Simulation summary

CaMg2PAs (P3m1, trigonal), neutral magnesium vacancy (next to 1 As and 3 P), 30-atom supercell
functional: r2SCAN meta-GGA
mean outward displacement of first-shell atoms from the defect site: 0.133 Å
maximum change in position of a host atom: 0.219 Å

Sr3Sc4O9 (R3, rhombohedral)
functional: HSE06 hybrid DFT
computed widest DOS gap near the Fermi level EF: 5.069 eV
computed occupied-unoccupied gap: 5.069 eV

CaPtSn (P-62m, hexagonal)
functional: HSE06 hybrid DFT
remark: doubtful: it includes the strain energy of another functional's geometry
formation energy from the elements: -0.97 eV per atom

Rh2AgSe4 (I41/amd, tetragonal), neutral rhodium on the silver site, 28-atom supercell
functional: r2SCAN+rVV10
DOS within ~0.4 eV of EF: 0.479 states/eV per atom

LaYAgZn (P4mm, tetragonal)
functional: r2SCAN meta-GGA
a-axis lattice constant: 3.666 Å
unit-cell parameter c: 7.448 Å
density ρ: 6.653 g/cm^3
average nearest-neighbor distance: 3.122 Å
minimum interatomic distance: 3.066 Å

Pb4Cd2Se3Te3 (Cm, monoclinic), indium at the lead position (site 2 of 4), 1 out of 12
functional: DFT-LDA
substitution energy: 0.21 eV

C15 Laves phase TaV2, indium at the tantalum position, 1 out of 8
functional: MACE-MPA-0 (machine-learned potential)
substitution energy: 1.04 eV

SnGeO4 (I41md), (110) surface, 9.2 Å film
functional: r2SCAN meta-GGA
E_surf: 1.18 J/m²

RaSr3S4 (Cmmm, orthorhombic), neutral strontium self-interstitial, 32-atom supercell
functional: HSE06 hybrid DFT
computed widest DOS gap near the Fermi level EF: 3.224 eV
computed occupied-unoccupied gap: 0.000 eV

Ni2CuAl3 (P4/mmm, tetragonal)
functional: DFT (PBEsol)
bulk modulus K: 159 GPa

BaGeAs (P-6m2, hexagonal)
functional: r2SCAN meta-GGA
DOS within ~0.2 eV of EF: 0.407 states/eV per atom
average vF: 7.109 10⁵ m/s

Cs2CaICl3 (Immm, orthorhombic)
functional: DFT (PBEsol)
formation energy from the elements: -2.09 eV per atom

CaMgP2Se6, neutral selenium vacancy in a sheet, 30-atom supercell
functional: DFT (PBEsol)
thickness t measured between outermost atomic centres: 3.612 Å
maximum change in position of a host atom: 0.486 Å

Nb5V3C3N5 (P3m1), O substituting for N (site 3 of 5), 20% O
functional: LAK
DOS within ~0.4 eV of EF: 0.396 states/eV per atom

Sc3SeS2(100) surface (Immm, orthorhombic), 7.4 Å thin film
functional: DFT-LDA
DOS within ~0.2 eV of EF: 0.661 states/eV per atom

Hf5Co2Pt (Fmmm, orthorhombic), gold at the platinum position, 1 out of 4
functional: r2SCAN meta-GGA
DOS within ~0.4 eV of EF: 0.986 states/eV per atom

CsRb4F5(100) surface (C2/m, monoclinic), 11.6 Å thin film
functional: HSE06 hybrid DFT
E_surf: 0.42 J/m²

Mg4CdZnSe6 (P2/m, monoclinic), neutral selenium vacancy (site 2 of 4), 48-atom supercell
functional: r2SCAN meta-GGA
mean outward displacement of first-shell atoms from the defect site: -0.128 Å
maximum change in position of a host atom: 1.556 Å

Mg2Zn2CdO5 (Imm2, orthorhombic)
functional: PBEsol+D3(BJ)
remark: doubtful: it includes the strain energy of another functional's geometry
ΔE_mix vs. Imm2 Mg2Zn3O5 and Imm2 Mg2Cd3O5: 3.551 meV atom⁻¹

Ni8Cu (I4/mmm, tetragonal), neutral copper on the nickel site (next to 1 Cu and 11 Ni), 27-atom supercell
functional: r2SCAN+rVV10
DOS within ~0.4 eV of EF: 1.127 states/eV per atom
spin polarisation of the electronic states near the Fermi level: -73.36 %
total spin magnetic moment of the cell: 16.42 Bohr magnetons
maximum local spin moment: 0.771 Bohr magnetons

Ca2AlGeAs (P21/m, monoclinic)
functional: DFT (PBEsol)
remark: without LO-TO splitting
highest-frequency Γ mode without LO–TO splitting: 342 cm⁻¹

Fe4Co(0001) surface (P-3m1, trigonal), 19.2 Å thin film
functional: PBEsol+DMFT
computed band gap: 0.00 eV

Mg6Sn5Bi (C2/m, monoclinic), neutral tin self-interstitial, 24-atom supercell
functional: r2SCAN meta-GGA
DOS within ~0.4 eV of EF: 0.369 states/eV per atom

double perovskite MgLa2GeO6, antimony at the magnesium position, 1 out of 7
functional: r2SCAN meta-GGA
a-axis lattice constant: 5.614 Å
unit-cell parameter c: 13.28 Å
average distance from the dopant site to its 6 nearest neighbors: 2.285 Å
relative variation of the volume per atom: 2.977 %

ScRu6P4 (P-6m2, hexagonal)
functional: AM05
DOS within ~0.4 eV of EF: 0.486 states/eV per atom

Zr5Fe4Rh(110) surface (P4/mmm, tetragonal), 4.5 Å thin film
functional: DFT (PBEsol)
work function φ: 3.81 eV

GdFe2B2(100) surface (I4/mmm, tetragonal), 3.6 Å thin film
functional: HISS
remark: doubtful: it includes the strain energy of another functional's geometry
E_surf: 1.24 J/m²

KNa3Nb4O12 (Im-3m)
functional: DFT (PBEsol)
atomic volume: 12.4 A^3/atom

Y3NiAl3Ge2(10-10) surface (P-62m, hexagonal), 17.9 Å thin film
functional: HSE06 hybrid DFT
remark: doubtful: it includes the strain energy of another functional's geometry
E_surf: 1.14 J/m²

fluorite-type CoSi2, indium at the cobalt position, 1 out of 16
functional: DFT (PBEsol)
DOS within ~0.4 eV of EF: 0.317 states/eV per atom

ZnGaAsS(11-20) surface (R3m, rhombohedral), 5.9 Å thin film
functional: r2SCAN meta-GGA
E_surf: 0.65 J/m²

Ni3V2O8 (Cmce)
functional: r2SCAN meta-GGA
formation energy from the elements: -1.97 eV per atom